Calculated properties

WF6 adsorbed on bare amorphous Al2O3, coverage 0.90 per nm², intact
functional: r²SCAN+rVV10
remark: partly dissociated, with a bond stretched by over 18%; one small patch, and a learned potential made the glass; at best metastable, as a reacted form is lower in r2SCAN+rVV10
closest bonding distance of adsorbate F to surface Al: 1.75 angstrom
closest bonding distance of adsorbate W to surface O: 1.92 angstrom
largest change in tungsten-fluorine bond length on adsorption: 0.354 angstrom